Calculated properties

According to PET-OMAD-S (machine-learned potential), rock-salt silver chloride (space group Fm-3m) has a bulk modulus B_0 of 53 GPa. Measurements on AgCl (Fm-3m) find a bulk modulus of 43.9 GPa. At the HSE06@PBE level, zirconium dioxide (space group P4₂/nmc) (+3.6% biaxial strain parallel to (001)) shows a calculated band gap of 5.35 eV. In the lab, unstrained ZrO2 (tetragonal, P42/nmc) shows a band gap of 5.8 eV.